Within r²SCAN+rVV10 on r²SCAN geometries, (110) cleavage with H occupying interstitial sites on the fracture plane in InP (F-43m) (4.05 H nm⁻² = 1 H per 2D primitive cell, cell charge q = 0, layer spacing d = 2.09 Å at the cut, both sides (In + P)-terminated) (remark: not checked against measurements) is found to have a change in the relaxed work of separation per H atom (its segregation energy from the crystal to the new surface, negative if it embrittles) of -1.30 eV, a relative change in the relaxed work of separation (from the pure crystal's) of -50.0 % and a relaxed work of separation (both faces together) of 0.840 J/m².

(111) cleavage with H occupying interstitial sites on the fracture plane in Al (Fm-3m) (H coverage of the plane 29.04 atoms nm⁻² or 2 per primitive 1×1 cell, no net cell charge, cleavage through a 2.30 Å interlayer gap) was studied in r2SCAN (remark: the guests by themselves already part the crystal), where its change in the relaxed work of separation per H atom (its segregation energy from the crystal to the new surface, negative if it embrittles) equals -0.51 eV and its relative change in the relaxed work of separation (from the pure crystal's) equals -125.6 %.

(110) cleavage with H occupying interstitial sites on the fracture plane in GaAs (F-43m) (8.8 H nm⁻² = 2 H per 2D primitive cell, cell charge q = 0, layer spacing d = 2.00 Å at the cut, both sides (Ga + As)-terminated) was studied in r2SCAN (remark: not checked against measurements; the guests' form in the crystal is probably only metastable), where its change in the relaxed work of separation per H atom (its segregation energy from the crystal to the new surface, negative if it embrittles) equals -0.67 eV, its relative change in the relaxed work of separation (from the pure crystal's) equals -65.9 % and its relaxed work of separation (both faces together) equals 0.486 J/m².

Cleavage through a sheet of interstitial H in the (111) plane of Rh (Fm-3m) (4.0 H per nm² or 1 per 4 primitive cells of the plane, neutral cell, cut between atomic planes 2.19 Å apart) was studied in r2SCAN, where its change in the relaxed work of separation per H atom (its segregation energy from the crystal to the new surface, negative if it embrittles) equals -0.86 eV and its relative change in the relaxed work of separation (from the pure crystal's) equals -12.1 %.

Within r2SCAN, (111) cleavage with H occupying interstitial sites on the fracture plane in Si (Fd-3m) (3.9 H atoms/nm² (1 per 2 primitive surface cells), charge-neutral supercell, cleaved between atomic layers 2.36 Å apart) (remark: not checked against measurements; may depend on the slab's thickness; less certain, as the guest may lift the face's reconstruction) is found to have a change in the relaxed work of separation per H atom (its segregation energy from the crystal to the new surface, negative if it embrittles) of -2.66 eV, a relative change in the relaxed work of separation (from the pure crystal's) of -54.9 % and a relaxed work of separation (both faces together) of 1.364 J/m².

Cleavage through a sheet of interstitial H in the (01-12) plane of Al2O3 (R-3c) (corundum-type structure, 8.2 H per nm² or 2 per primitive cell of the plane, neutral cell, cut between atomic planes 1.35 Å apart, with O outermost on both sides) was studied in r²SCAN+rVV10 on r²SCAN geometries (remark: not checked against measurements; may depend on the slab's thickness), where its change in the relaxed work of separation per H atom (its segregation energy from the crystal to the new surface, negative if it embrittles) equals -1.71 eV, its relative change in the relaxed work of separation (from the pure crystal's) equals -51.0 % and its relaxed work of separation (both faces together) equals 2.15 J/m².

(100) cleavage with H occupying interstitial sites on the fracture plane in Mo (Im-3m) (H coverage of the plane 10.07 atoms nm⁻² or 1 per primitive 1×1 cell, no net cell charge, cleavage through a 1.58 Å interlayer gap) was studied in RPBE on rescaled r²SCAN geometries (remark: may be of another magnetic state; may depend on the slab's thickness), where its change in the relaxed work of separation per H atom (its segregation energy from the crystal to the new surface, negative if it embrittles) equals -1.16 eV and its relative change in the relaxed work of separation (from the pure crystal's) equals -30.4 %.